First-principles data

With DD-PBE0, we obtain for oxygen interstitial defect in a-Ga-Zn-O, Ga/Zn = 1/2 (at a site where it rests at charge 0 as a peroxide ion, with O bonded to Ga at 1.97 Å, Zn at 2.29 Å, and O bonded to Zn at 2.05 Å, Ga at 2.11 Å, Zn at 2.21 Å) (remark: a learned potential made the glass; not checked against measurements, and a related check on crystals missed; one site in one model) a trap depth E$_{c}$ − E$_{t}$ (0/2−) of 1.64 eV and a trap level E$_{t}$ − E$_{v}$ (0/2−) of 2.36 eV.
Calculations on an O atom (bonded to 2 Ga and 1 Zn; 3.06 Å from the defect) at an O vacancy (charge +2; the missing O was bonded to 2 Ga and 1 Zn; nearest metals Ga at 2.1 Å, Ga at 2.5 Å, Zn at 2.6 Å, Ga at 2.9 Å and Ga at 3.3 Å) in amorphous Ga-Zn oxide (Ga:Zn = 5:1) with HSE06 on r2SCAN geometries (remark: such values missed their lab check; a learned potential made the glass; includes a lasting rearrangement of the glass) yield an oxygen-17 quadrupolar coupling C_Q of 6.56 MHz.
With DFT (r2SCAN), we obtain for substitutional Au on the vanadium site in VN (P$\bar{6}$m2, hexagonal) (rich limits from the elemental reference phases or the onset of spontaneous vacancy formation, neglecting secondary compound phases) (remark: not checked against measurements) a dissolution energy of Au from bulk Au (V-rich) of 7.82 eV and a dissolution energy of Au from bulk Au (N-rich) of 5.12 eV.
Calculations on Al substituting for Co at the coincidence interface of B20 CoSi(001) with Ti-terminated TiN(111) (most stable site, solute coverage 1 atom per 1.15 nm², 6:15 coincidence cell, 0° rotation, TiN strained 1.5% and -2.4%) with DFT (r2SCAN) (remark: an idealized interface, with no sites tried inside the TiN; r2SCAN probably overstates its magnetism; the host has moments that may be an artifact; the interface was relaxed in a higher electronic state) yield a distance between the aluminum solute and its closest cobalt neighbor of 2.47 Å, a distance between the aluminum solute and its closest silicon neighbor of 2.51 Å, a distance between the aluminum solute and its closest titanium neighbor of 2.87 Å, a net atomic charge of the Al solute (Bader) of 1.97 e, a μ$_{Hirshfeld}$(Al solute) of 0.00 Bohr magnetons and a Voronoi volume V$_{V}$ of solute Al of 13.7 Å^3.
With r2SCAN with HSE06 band edges, we obtain for interstitial H in MgZnO$_{2}$ (Pmc2$_{1}$, orthorhombic) (chemically ordered alloy) (remark: a lower state may be missing; a further charge may be stable) a most positive stable charge state of 1 e and a minimum stable charge q$_{min}$ of -1 e.
With r2SCAN+rVV10, we obtain for ZnS (wurtzite), Ca content 25% of cation sites (fully relaxed Zn$_{36}$Ca$_{12}$S$_{48}$ supercell, one special quasi-random structure) an effective coordination number of zinc of 4.0, a mean bond length at Zn sites of 2.344 Å, an effective coordination number of calcium of 4.3, a mean bond length at Ca sites of 2.701 Å, an effective coordination number of sulfur of 3.6 and a mean bond length at S sites of 2.386 Å.
With DFT (r2SCAN), we obtain for S on P's site next to a vacancy of In in zinc-blende InP (F-43m) (charge -2, atom: In with 1 S at 2.55 Å and 3 P at 2.56 Å, 2.5 Å from the defect) a ground-state partial charge on indium from Bader analysis of 0.90 e and a change in In Bader charge relative to the perfect crystal of 0.08 e.
With DFT (r2SCAN), we obtain for interstitial Mn in ferroelectric orthorhombic HfO$_{2}$ (remark: this charge state isn't settled) a nearest-neighbour Mn–O distance, charge state +5 of 1.86 Å, a nearest-neighbour Mn–O distance, charge state +1 of 1.91 Å and a nearest-neighbour Mn–O distance, charge state 0 of 1.91 Å.